DFT results

Calculations on the dissociation of [Al(OH)2(H2O)3]⁺ into [Al(OH)3(H2O)2] and H⁺ in aqueous solution with r2SCAN-D4/SMD//B3LYP-D4 with 12 explicit outer waters (remark: the same calculation in ωB97M-V/SMD missed its lab check; the method's mean absolute error on like measurements is 2.6 log units) yield a pKa at 25 °C of 4.5.

With r2SCAN, we obtain for low-density a-InGaZnO4 (4.75 g/cm³) with interstitial O (at a site where it rests at charge 0 as a peroxide ion, with O bonded to Ga at 1.90 Å, Ga at 1.95 Å, and O bonded to Zn at 2.07 Å, In at 2.33 Å, Fermi level at the conduction band minimum, against ½O2) (remark: a learned potential made the glass; not checked against measurements, and a related check on crystals missed; a single hole may be bound too weakly; one site in one model) a formation energy (charge -1) of 0.00 eV.

Calculations on Cl at the Σ13 (510)[001] symmetric tilt grain boundary in bcc Mo (one solute atom per 0.76 nm²) with r2SCAN (remark: not checked against measurements) yield a free-surface segregation energy from a substitutional site in bulk Mo (negative if bound) (solute at its most stable site on either fracture surface) of -6.61 eV.

With HSEsol, we obtain for a nearest-neighbor Cu(i)–C(Si) pair in alpha-quartz silicon(IV) oxide in P3_221 (lowest-energy configuration for each charge state) (remark: the supercell may bias an open shell's anisotropy; not checked against measurements) a slope of the formation energy with tensile biaxial strain in the (001) plane (charge +2, Fermi level at the valence band top) of 37 meV/%, a slope of the formation energy with tensile strain under uniaxial stress along [100] (charge +2, Fermi level at the valence band top, minimum over orientations) of -9 meV/% and a slope of the formation energy with tensile strain under uniaxial stress along [100] (charge +2, Fermi level at the valence band top, maximum over orientations) of 40 meV/%.

With r2SCAN, we obtain for interstitial O in amorphous In-Ga-Zn-O with an In:Ga:Zn atomic ratio of 1:2:1 (site-averaged) (remark: a learned potential made the glass; not checked against measurements, and a related check on crystals missed; the RPA puts such levels lower in energy) a transition level below conduction band (0/-2) of 0.97 eV.

With r2SCAN+rVV10, we obtain for the reaction HfCp(NMe2)3 → Hf(C5H5)(NMe2)2* + NMe2* (HfCp(NMe2)3 = (cyclopentadienyl)tris(dimethylamido)hafnium) on bare Ru(0001) (1.01 nm² cell) (remark: crowded by its periodic images) a Hf-N distance at the transition state (a bond that the reaction breaks) of 2.77 Å and a lower bound on the transition state's imaginary frequency of 218 cm-1.

Calculations on the reaction acac* + HI* → Hacac* + I* on Ir(111) (Hacac: acetylacetone (enol), acac: acetylacetonate) with optB88-vdW//rev-vdW-DF2 (remark: the same calculation in rev-vdW-DF2 missed its lab check; the path may rise further; only an estimate, as no saddle converged) yield an activation barrier from the separately adsorbed reactants of 0.61 eV.

Calculations on an In atom (bonded to 5 O; 2.97 Å from the defect) at an O vacancy holding two H (charge +2; as one H on metal and a hydroxyl; the missing O was bonded to 3 In; nearest metals In at 2.0 Å, In at 2.2 Å, In at 2.2 Å, Ga at 3.0 Å and Zn at 3.1 Å) in amorphous mixed oxide of indium, gallium and zinc in the atomic proportions 4:2:3 with r2SCAN (remark: not checked against measurements; a learned potential made the glass; without the cell's charged background, about 0.2 eV higher per unit of positive charge; with the core hole its sign may differ) yield an initial-state In 1s binding-energy shift (relative to its element's mean in the defect-free film) of 0.20 eV and an initial-state In 1s binding-energy shift (relative to the same atom without the defect) of 0.30 eV.

Calculations on an isolated pair of neutral H and La atoms (lowest electronic state found, relative to the separate atoms) with scalar-relativistic ωB97M-V (remark: not checked against measurements) yield an interaction energy (0.6 Å apart) of 87.68 eV, an interaction energy (0.7 Å apart) of 53.92 eV, an interaction energy (0.8 Å apart) of 33.24 eV, an interaction energy (0.9 Å apart) of 20.42 eV, an interaction energy (1 Å apart) of 12.36 eV and an interaction energy (1.1 Å apart) of 7.183 eV.

Calculations on the point defect Cr(i) in magnesium monoxide (MgO) in Fm-3m with DD-RSH-CAM yield a distance from the Cr atom to its nearest neighbour, O (charge +2) of 1.96 Å, a distance from the Cr atom to its nearest neighbour, O (charge +1) of 1.91 Å and a distance from the Cr atom to its nearest neighbour, O (charge 0) of 1.88 Å.

With HSE06, we obtain for the point defect Al(Si) in hafnium(IV) silicate (HfSiO4) in I4_1/amd (charge +1, spin 1, about C2 symmetry, nucleus: O with 1 Si at 1.63 Å and 2 Hf at 2.13 to 2.27 Å, 2.77 Å from the atom with the most spin, mean of 2 alike) (remark: a lower, rearranged state exists) an isotropic ¹⁷O hyperfine coupling a of -1.99 MHz, an axial ¹⁷O hyperfine coupling b (A∥ = a + 2b) of -2.53 MHz, a quadrupole coupling eQVzz/h of ¹⁷O of -2.57 MHz, a field-gradient asymmetry η of 0.82, a net spin on the atom (in its Voronoi cell) of 0.026 electrons and a net s spin on the atom (in its PAW sphere) of 0.001 electrons.

Calculations on a 4-atom Mo cluster on bare WC(0001), ending in W (lowest heaped or upright form) with r2SCAN+rVV10 yield a shortest Mo-Mo distance within the cluster of 2.34 Å, a shortest distance to a surface W atom of 2.61 Å, a net Bader charge on the cluster of 0.02 e, a net Hirshfeld spin moment on the cluster of 1.7 μB and an adhesion energy against the free cluster frozen in this shape (positive if bound) of 12.98 eV.

Calculations on a Ga atom (with a share of the trapped electrons; neighbours O at 1.87, 1.87 and 1.89 Å; nearest metal In at 2.49 Å; 1.61 Å from the defect) at an O vacancy (charge 0; the missing O was bonded to 1 In and 2 Ga; nearest metals Ga at 1.6 Å, Ga at 1.8 Å, In at 2.2 Å, Ga at 3.2 Å and Ga at 3.5 Å) in amorphous In-Ga-O with In:Ga = 1:2 with LAK ΔSCF on r2SCAN geometries (remark: not checked against measurements; a learned potential made the glass) yield a core-level Ga 2p binding-energy shift (relative to its element's mean in the defect-free film) of -0.05 eV.

Calculations on the gas-phase dissociative electron attachment e⁻ + Ru(allyl)I(CO)2 → Ru(allyl)(CO)2 + I⁻ with ωB97M-V//ωB97X-D3(BJ) (remark: not checked against measurements) yield a thermochemical threshold energy at 0 K of -0.88 eV.

Calculations on the reaction [C6H4N3]H* + HfCp(NMe2)3 → [C6H4N3]Hf(C5H5)(NMe2)2* + HNMe2 (HfCp(NMe2)3 = (cyclopentadienyl)tris(dimethylamido)hafnium) at a full inhibitor layer of benzotriazole (bound by benzotriazole → C6H5N3*; 2.0 per nm²) on clean tungsten (110) surface (1.48 nm² of surface per supercell) with rev-vdW-DF2//r2SCAN+rVV10 (remark: not checked against measurements; a spectator ligand has slipped on or left its metal; from a constrained structure, not a true saddle) yield a transition-state energy (relative to the separated reactants) of 0.19 eV and an activation barrier (from the adsorbed state) of 1.23 eV.

With r2SCAN, we obtain for interstitial H in non-crystalline In-Ga oxide of metal ratio In:Ga = 1:1 (180-atom cell, configuration 6) (remark: a learned potential made the glass; not checked against measurements; the RPA puts such levels lower in energy) a transition level below conduction band (+1/-1, between each charge's most stable site, counting only the hydride at -1) of -1.13 eV and a transition level below conduction band (+1/-1, between each charge's most stable site) of -0.87 eV.

With HISS, we obtain for a silicon dangling bond (three carbon neighbors) with added fluorine near the interface between SiO2 and the (1-100) face of 4H-SiC (0.3 Å into the 4H-SiC from interface 1) (remark: one site in one model; shallow levels aren't counted; a lower structure may be missing) a stable charge across the gap of 4H-SiC of 0.00 e.

With ωB97M-V//ωB97X-D3(BJ), we obtain for gas-phase cleavage of BCl(OH2)⁺ into BCl and H2O with charge retention on H2O (remark: not checked against measurements) a dissociation energy at 0 K of 5.19 eV.

Calculations on the reaction SiHCl3(g) → SiCl3* + H* (dissociative adsorption) at the two atoms of one dimer (bare Si and bare Si) on clean Si(001)-2×1 (2.36 nm² cell) with r2SCAN+rVV10 (remark: this method missed its lab check on barriers) yield an activation barrier (from the adsorbed state) of 0.33 eV, a transition-state energy (relative to the separated reactants) of -0.08 eV, a reverse barrier of 2.41 eV and an overall barrier (largest rise from any state to a later one) of 0.33 eV.

With rev-vdW-DF2, we obtain for chlorine atom bound to the bare rhenium(0001) surface (areal density of adsorbates: 0.95 nm⁻²) a shortest bond from adsorbate Cl to surface Re of 2.51 Å.

Calculations on an O atom (bonded to 4 In; 3.74 Å from the defect) at interstitial H (charge +1; as a hydroxyl; nearest metals In at 2.6 Å, In at 2.6 Å, In at 2.8 Å, In at 2.8 Å and In at 3.5 Å) in a-In2O3 with r2SCAN (remark: not checked against measurements; a learned potential made the glass; without the cell's charged background, about 0.2 eV higher per unit of positive charge; with the core hole its sign may differ) yield an initial-state O 1s binding-energy shift (relative to its element's mean in the defect-free film) of 0.20 eV and an initial-state O 1s binding-energy shift (relative to the same atom without the defect) of 0.06 eV.

Calculations on w-Al0.75Sc0.25N:Ga with Ga at 16.7% of cation sites (film orientation (0001), +2% biaxial strain, single quasi-random Al28Sc12Ga8N48 supercell, lowest unconstrained path located for switching 48 formula units) with PBEsol (remark: not checked against measurements) yield a switching barrier of 60.5 meV per formula unit.

Calculations on Na interstitial migration in zinc blende Si0.5Ge0.5 in F-43m (an ordered alloy, path: the lowest for long-range travel, charge +1) with PBEsol (remark: not checked against measurements) yield a migration barrier of 1.01 eV, a migration volume (positive if pressure raises the barrier) of 3.8 Å³, a slope of the migration barrier with tensile biaxial strain in the (001) plane of -24 meV/%, a slope of the migration barrier with tensile strain under uniaxial stress along [110] (minimum over orientations) of -44 meV/% and a slope of the migration barrier with tensile strain under uniaxial stress along [110] (maximum over orientations) of 21 meV/%.

With r2SCAN, we obtain for the (30-32) twin boundary in WC-type MoP (remark: not checked against measurements) a work of separation to the crystal's plain, relaxed faces of 2.75 J/m² and a work of cleaving the perfect crystal on the boundary's planes of 4.41 J/m².

Calculations on substitutional Cu on Sc sites at the Al3Sc(111)/O-terminated α-quartz SiO2(0001) coincidence interface (one impurity atom per 0.87 nm², near-coincidence match of 3:4 surface cells, in-plane rotation 30°, misfit accommodated by straining SiO2 1.7% and 1.7%) with r2SCAN (remark: this method missed its lab check; an idealized interface, with no sites tried inside the SiO2; the partner has distorted; a lower structure may exist; the conductor would break within itself first; the fracture surfaces are metastable; the bare oxygen-rich face may have a lower form) yield a Rice-Wang change in the work of separation per solute atom (negative if embrittling) (solute on the Al3Sc fracture surface) of -0.78 eV and a change in the work of separation per area (solute on the Al3Sc fracture surface) of -0.14 J/m².

With PBEsol on r2SCAN+rVV10 geometries, we obtain for perovskite SrTiO3 with 1 Al for Ti and 1 interstitial H in 8 formula units (lowest arrangement found, stress-free, space group P1, pseudocubic axes a ≤ b ≤ c) (remark: not checked against measurements) a mean Born effective charge of Al along a of 4.05 e, a mean Born effective charge of Al along b of 3.55 e, a mean Born effective charge of Al along c of 4.13 e, a mean Born effective charge of O along a of -3.03 e, a mean Born effective charge of O along b of -2.95 e and a mean Born effective charge of O along c of -3.05 e.

With HSE06, we obtain for interstitial O in HfO2 in Pca21 (in its lowest form at each charge) (remark: not checked against measurements) a relaxation volume (charge 0) of 6.7 Å³, a slope of the formation energy with tensile biaxial strain in the (001) plane (charge 0) of -46 meV/% and a slope of the formation energy with tensile strain under uniaxial stress along [100] (charge 0) of -21 meV/%.

With harmonic transition-state theory on r2SCAN+rVV10//rev-vdW-DF2, we obtain for the reaction (Cp)* → cyclo[CCHCHCHCH]* + H* on Si-terminated IrSi(011) (axes b < a < c) (remark: the same calculation in rev-vdW-DF2 missed its lab check on barriers) a log10 of the forward rate constant in s⁻¹ (200 °C) of 2.6, a log10 of the forward rate constant in s⁻¹ (300 °C) of 4.5, a log10 of the forward rate constant in s⁻¹ (400 °C) of 5.9 and a log10 of the backward rate constant in s⁻¹ (300 °C, per site at unit coverages) of 4.3.

With HSE06 (partly with r2SCAN force constants) + T-matrix and Boltzmann transport, we obtain for the point defect Ru(B) in boron nitride (BN) in F-43m (1×10²⁰ cm⁻³ of defects in the +1 charge state, neglecting phonon-carrier scattering) (remark: the same calculation in r2SCAN missed its lab check on dopants that give free carriers; from a small supercell, whose images affect the defect strongly) a lattice thermal conductivity at 300 K (with only the defect's mass change) of 355 W/(m K).

Calculations on the gas-phase protolysis Ir(acac)(CO)2 + HCl → IrCl(CO)2 + Hacac (Hacac: acetylacetone (enol), acac: acetylacetonate) with r2SCAN-D4//ωB97X-D3(BJ) (remark: the same calculation in ωB97M-V missed its lab check on activation energies; the saddle lies below the separated products) yield an activation enthalpy at 298 K (from separated reactants, singlet path) of 59.2 kJ/mol.

With LC-ωPBE-D3(BJ)/SMD//B3LYP-D4 with no outer waters and a literature proton hydration energy, we obtain for the aqueous half-reaction [Cu(C4H4NO2)(H2O)4]⁺ + e⁻ ⇌ [Cu(C4H4NO2)(H2O)] + 3 H2O (ligand, in any protonation state: succinimidate) (remark: the same calculation in ωB97M-V/SMD missed its lab check; the method's mean absolute error on like measurements is 0.44 V) a standard reduction potential vs SHE of 0.71 V.

Calculations on atomic Rh adsorbed on Rh(111) precovered with 3.0 PF3 per nm² (1.01 nm² cell) with RPBE//rev-vdW-DF2 (remark: the same calculation in rev-vdW-DF2 missed its lab check on clean surfaces) yield a formation energy (against Rh(s)) of 1.51 eV and a change in adsorption energy from the clean surface (positive if weaker) of 0.15 eV.